Calculated properties

PET-MAD (a learned potential) gives Pb hopping along Ge(for Si⁰)-Si¹⁺-CH2(for O) at a Si(110)/SiO2 interface, model C (entry 45: Si-Si 2.39 Å, Si-O-Si 141°) at +5.0% strain a formation energy E_f relative to the atom in bulk crystalline Si of 2.06 eV and a ΔE of the hop of -0.940 eV.
HSE06 gives the Si hop along the Si³⁺–O–Si³⁺ bridge in model B of the SiO2/Si(110) interface (across 1, ∠Si–O–Si = 123°) a formation energy E_f relative to the atom in bulk crystalline Si of 4.89 eV, a ΔE of the hop of -0.168 eV and a hopping barrier of 0.501 eV.
PET-MAD (a learned potential) predicts that Ge hopping along O-Ge(for Si⁴⁺)-O at a Si(001)/SiO2 interface, model A (around 1: Si-O-Si 118° and 132°) at +3.0% strain has a formation energy E_f relative to the atom in bulk crystalline Si of 1.94 eV and a ΔE of the hop of 0.228 eV.
HSE06 (CP2K, on a learned potential's structure, spin orbit: False) gives As diffusion via Ge(Si³⁺ site)→NH(O site)→Si⁴⁺ in Si(111)/SiO2 interface model A (across 33, ∠Si–O–Si = 149°) at a strain of +0.4% a formation energy E_f relative to the atom in bulk crystalline Si of 3.09 eV and a ΔE of the hop of 0.828 eV.
HSE06 (VASP, on relaxed structures) gives O diffusion via the Si³⁺-BH-Ge path, with BH on the O site and Ge on the second Si³⁺ site, at the Si(110)/SiO2 interface (model D, across site 13, ∠Si-O-Si = 137°) a formation energy E_f relative to the atom in bulk crystalline Si of -1.92 eV and a ΔE of the hop of 1.05 eV.
HSE06 (VASP, on relaxed structures, arrangements: 3) gives the model B (001) Si/SiO2 interface strained by -1.2% with P moving along Si³⁺-O-Si⁴⁺ (crossing site 2, Si-O-Si angle 125°) a formation energy E_f relative to the atom in bulk crystalline Si of 3.97 eV and a ΔE of the hop of 0.681 eV.
HSE06 gives carbon diffusion via Si¹⁺–Si¹⁺–O in model D of the Si(110)/SiO2 interface (entry 20, d(Si–Si) = 2.33 Å, ∠Si–O–Si = 130°) at an applied strain of -5.0% a formation energy E_f relative to the atom in bulk crystalline Si of 0.389 eV and a hopping barrier of 3.78 eV.
PET-MAD (a learned potential) predicts that Ge hopping along Si¹⁺-Pt(for O)-Si⁴⁺ at a Si(110)/SiO2 interface, model D (across 8: Si-O-Si 128°) has a formation energy E_f relative to the atom in bulk crystalline Si of 3.69 eV and a hopping barrier of 0.177 eV.